First-principles data

crystal  symmetry  system  theory  remark  result
m-HfO<sub>2</sub>  -  Ti<sub>i</sub>, N↑ − N↓ equivalent to 1 μB at q = -1 and 0 μB at q = -2  r2SCAN meta-GGA  one charge would lose its carrier to a band; the host also self-traps holes; such values missed their lab check  PL FWHM (0 K, hole capture, initial charge -2) 0.41 eV
beta-Si<sub>3</sub>N<sub>4</sub>  -  Ti<sub>i</sub>, N↑ − N↓ equivalent to 1 μB at q = -1 and 0 μB at q = -2  DD-r2SCAN  one charge is never the lowest (negative U); a lower electronic state was found; such values missed their lab check  PL FWHM (0 K, hole capture, initial charge -2) 0.63 eV
low quartz (SiO<sub>2</sub>)  -  H<sub>i</sub>-Ga<sub>Si</sub>, N↑ − N↓ equivalent to 1 μB at q = -1 and 0 μB at q = -2, higher-lying local minimum at q = -2  r2SCAN meta-GGA  it has rearranged away from the named sites; one charge is never the lowest (negative U); the pair isn't bound at some charges; such values missed their lab check  PL FWHM (0 K, hole capture, initial charge -2) 0.61 eV
4H-SiC  P63mc  Mn on Si's site, on the hexagonal site of Si, net spin 2 μB at charge +1 and 3 μB at charge 0  DD-r2SCAN  such values missed their lab check  FWHM at 0 K of the luminescence from electron capture by a centre of charge +1 0.42 eV; PL FWHM (0 K, hole capture, initial charge 0) 0.37 eV
c-Si  -  Te<sub>Si</sub>, N↑ − N↓ equivalent to 1 μB at q = +1 and 0 μB at q = 0  DD-r2SCAN  such values missed their lab check  FWHM at 0 K of the luminescence from electron capture by a centre of charge +1 0.05 eV; PL FWHM (0 K, hole capture, initial charge 0) 0.06 eV
α-GaN  -  F<sub>N</sub>, N↑ − N↓ equivalent to 1 μB at q = +1 and 0 μB at q = 0  DD-r2SCAN  one charge is never the lowest (negative U); such values missed their lab check  PL FWHM (0 K, hole capture, initial charge 0) 0.45 eV